Simulation summary

r²SCAN+rVV10 predicts that Co1 Na1 Ni3 O8 (space group P-3m1, trigonal) has a computed E_gap of 0.8 eV.
GW (G0W0@r²SCAN) gives cristobalite-type BPO4 (start: r²SCAN) a computed E_gap of 11.2 eV.
HSE06 predicts that Ag3 As2 K3 (space group R-3m, rhombohedral) has a computed E_gap of 1.7 eV.
G0W0 with spin-orbit coupling gives 2H-AuAlO2 (space group P63/mmc, hexagonal) a computed E_gap of 1.8 eV.